Simulation summary

hybrid DFT (HSE06) predicts that Cd2HgZnSe3S (Pmm2) has a V/N of 26.6 Å3/atom.
DD-PBE0 gives Li2TlAlSe4 (I-4) ((001) in-plane biaxial strain of -2%) a theoretical band gap E_g of 2.49 eV.
PET-OMAD-S (machine-learned potential) gives Sr3Ca3SnS8 (R-3m) (-1.5% uniaxial strain parallel to [11-20]) a V/N of 25.3 Å3/atom.
DFT-PBEsol predicts that V4Mn2Ir5Ru (I4/mmm) has a V/N of 13.5 Å3/atom.